Calculated properties

Ag$_2$GeHgTe$_4$ in I-4, Hg-site Al (AlHg), 1 out of 4 by HSE06 (remark: doubtful: it includes the strain energy of another functional's geometry) → energy of substitution -0.10 eV
Pb$_6$S$_7$SeSn$_2$ in Pmmm, Sn-site In (InSn), 1 out of 4 by N12 → energy of substitution 0.38 eV
cubic Laves phase Co$_2$Ti, Co-site Pt (PtCo), 1 out of 16 by SOGGA → energy of substitution -0.32 eV
AlB$_4$Mo in Immm, B-site F (FB), 1 out of 16 by PET-MAD-S 1.6 (machine-learned potential) → energy of substitution 0.04 eV
AuHfIn in P-6m2, Au-site Cu (CuAu), 1 out of 12 by HSE06 (remark: doubtful: it includes the strain energy of another functional's geometry) → energy of substitution 0.49 eV
tistarite (O$_3$Ti$_2$), Ti-site In (InTi), 1 out of 16 by LDA (remark: doubtful: it includes the strain energy of another functional's geometry) → energy of substitution 4.85 eV
Al$_3$Ta$_2$Zn$_3$ in Pmmm, Zn-site In (InZn) (next to 4 Al, 4 Ta and 4 Zn), 1 out of 12 by r2SCAN+D3(BJ) → energy of substitution 1.08 eV
alpha-H$_2$O$_4$U, U-site Pu (PuU), 1 out of 8 by OFR2 (remark: doubtful: it includes the strain energy of another functional's geometry) → energy of substitution 1.36 eV